First-principles data

r2SCAN ΔSCF on r2SCAN+rVV10 geometries gives a C atom (in a molecule with no bond to the surface; bonded to 3 H and C) of intact adsorbed BuOH on hydroxylated α-Al2O3(0001) slab carrying 15.3 bridging OH groups per square nanometer of surface (adsorption density 0.73 nm⁻²) a core-level C 1s binding energy (from the vacuum level of the adsorbate-free surface, calibrated to one measured line) of 289.69 eV. r2SCAN ΔSCF on r2SCAN+rVV10 geometries gives a C atom (bonded to H and 2 C, and to W of the surface; C-C 1.49 to 1.50 Å, C-surface W 2.36 Å) of intact adsorbed RuCp2 on pristine tungsten (110) substrate (adsorption density 0.88 nm⁻²) (remark: its lab check passed, but had no case like this; partly dissociated, with a bond stretched by over 18%) a core-level C 1s binding energy (from the Fermi level, calibrated to one measured line) of 284.27 eV. PBEsol ΔSCF on r2SCAN+rVV10 geometries gives a C atom (bonded to O and 2 C) of intact adsorbed acetylacetone (enol) on hydroxyl-terminated hexagonal La2O3(0001) with a surface OH density of 10.0 nm⁻² (adsorption density 0.83 nm⁻²) (remark: its lab check passed, but had no case like this; one of several forms of this termination; the surface is metastable, as it has a lower form; at best metastable, as a reacted form is lower; a bond of the surface opens; a little less sure, as it converged slowly) a core-level C 1s binding energy (from the vacuum level of the adsorbate-free surface, calibrated to one measured line) of 289.96 eV. r2SCAN ΔSCF on r2SCAN+rVV10 geometries gives a C atom (bonded to 3 H and Si; one of 3 alike) of intact adsorbed SiMe3F on p(2×2)-O/Ir(111) (0.25 ML, fcc hollow) (adsorption density 0.98 nm⁻²) (remark: its lab check passed, but had no case like this; the hole is probably overscreened in this small cell) a core-level C 1s binding energy (from the Fermi level, calibrated to one measured line) of 283.91 eV.